With SevenNet-l3i5 (machine-learned potential), we obtain for Ti4LiNaO8 (F-43m) a bulk modulus B0 of 127 GPa.

With DFT-LDA, we obtain for the (100) surface of TiSiGe (Fdd2) (4.9 Å film) a work function of 4.79 eV.

Calculations on a neutral O vacancy (site 2 of 3) in Ta2O5 (Pbam) (28-atom cell, O-rich) with MACE-MPA-0 (machine-learned potential) (remark: doubtful: it relaxed to a cell whose proportions differ from the given one's by over 8%) yield a formation enthalpy of 5.19 eV.

Calculations on a 2D sheet of rucklidgeite (Bi2PbTe4) (2 layers) with rev-vdW-DF2 yield an ionisation energy of 5.20 eV.

With DFT (PBE), we obtain for NaLiTaNbO6 (R3) an elastic modulus C44 of 19.02 GPa, a maximum phonon frequency at Γ (simulation cell) of 766.6 1/cm, an alloy formation enthalpy from the R3 parent compounds Li2TaNbO6 and Na2TaNbO6 of 7.847 meV atom⁻¹, a Poisson's ratio (Voigt–Reuss–Hill average) of 0.258, a polycrystalline longitudinal elastic wave velocity vl of 4.392 km s⁻¹ and a polycrystalline transverse sound velocity of 2.507 km s⁻¹.

With GFN1-xTB (tight binding), we obtain for B substituting for C (site 2 of 3) in 6H-SiC (P63mc) (1 in 24) a calculated widest gap in the density of states around EF of 1.721 eV and a calculated E_gap (HOMO-LUMO) of 0.000 eV. As measured, undoped SiC (6H, P63mc) has a band gap of 3.0 eV (298 K).

Calculations on the (11-20) surface of HgCdSTe (P3m1) (4.4 Å film) with WC yield an E_vac − E_CBM of 3.20 eV.

With TPSS, we obtain for RuNiCo2Si8 (Fmmm) an electronic density of states near the Fermi level (within about 0.4 eV) of 0.344 states/eV per atom.

Calculations on the (10-10) face of diniobium carbide (P-3m1) (10.9 Å film) with PET-OMat-S (machine-learned potential) yield a specific surface energy of 2.76 J/m².

Calculations on Pd2SiGe (Pmc2_1) with DFT (PBEsol) yield an electronic density of states near the Fermi level (within about 0.4 eV) of 0.262 states/eV per atom.

Calculations on tantalum on the niobium site (Ta_Nb) in NbHfS4 (P-3m1) (1 in 4) with optB86b-vdW yield an electronic density of states near the Fermi level (within about 0.4 eV) of 0.339 states/eV per atom.

Calculations on phosphorus on the selenium site (P_Se) (site 4 of 4) in ZrHf2Se4Te2 (P3m1) (1 in 16) with PET-MAD-S 1.6 (machine-learned potential) (remark: doubtful: it includes the strain energy of another functional's geometry) yield a substitutional energy of 1.86 eV.

Calculations on a neutral V-on-Mo antisite in VMoN2 (P-3m1) (36-atom cell) with DFT (PBEsol) yield an electronic density of states near the Fermi level (within about 0.4 eV) of 0.460 states/eV per atom.

With DFT (PBE), we obtain for body-centered cubic molybdenum an electronic density of states near the Fermi level (within about 0.2 eV) of 0.623 states/eV per atom and a mean magnitude of the group velocity on the Fermi surface of 8.030 10⁵ m/s.

With DFT (PBEsol), we obtain for a neutral vacant arsenic site (Va_As) (site 2 of 3) in Al3GaPAs3 (R3m) (32-atom cell) (remark: doubtful) a net spin magnetic moment per cell of 0.001 μB and a highest spin magnetic moment among all atomic sites of 0.000 μB.

With DFT (PBE), we obtain for a neutral O interstitial in cubic BaSnO3 (Pm-3m) (40-atom cell) a maximum change in position of a host atom of 0.593 Å.